{"formula": "Ba4Ag3Ga", "sg": "Pmm2, orthorhombic", "case": "V_Ba^{0} (next to 5 Ag and 2 Ga), 32-atom supercell, elemental reference states", "xc": "BLYP", "remark": "doubtful: it includes the strain energy of another functional's geometry", "E_form [eV]": 1.71}
{"formula": "BaSr", "sg": "P-3m1, trigonal", "xc": "DFT-LDA", "density of states within about 0.2 eV of the Fermi energy [states/eV per atom]": 1.631, "avg. Fermi velocity vF [10⁵ m/s]": 1.858}
{"formula": "SrScPt2Zn", "sg": "I-4m2, tetragonal", "xc": "r2SCAN meta-GGA", "enthalpy of formation [eV atom⁻¹]": -0.97}
{"formula": "LiF", "sg": "I4/mmm", "case": "neutral Li vacancy, under -1.6% of biaxial strain in the (001) plane, 32-atom cell", "xc": "PBEsol+D3", "net μ_spin per cell [μ_B]": 0.994, "largest local magnetic moment (spin contribution) [μ_B]": 0.096}